According to PBE, Cu2FeSe3 (P-6m2) (remark: not the ground state) has an average volume per atom of 20.7 Å^3/atom. At the Stillinger-Weber (force field) level, ordered CdS<sub>0.5</sub>Se<sub>0.5</sub> (#9) shows an average volume per atom of 26.2 Å^3/atom. At the r2SCAN+D3(BJ) level, alpha-PbO shows an electron band mass of 0.33 mₑ. According to SevenNet-l3i5 (machine-learned potential), Li<sub>2</sub>Cu<sub>2</sub>NCl (#71) (+1.5% biaxial strain in the (010) plane) has a strain energy of 1.481 meV/atom and a mean in-plane stress σ<sub>∥</sub> (positive = tensile) of 0.991 GPa.